At the PET-OMat-S+D3(BJ) (machine-learned potential) level, helium (space group #194) (at 1.5 GPa) shows a V/N of 9.5 Å3/atom.
According to r²SCAN+D3(BJ), CLiNO (space group #148) has a calculated smallest valence-to-conduction band gap at the same k-point of 5.450 eV.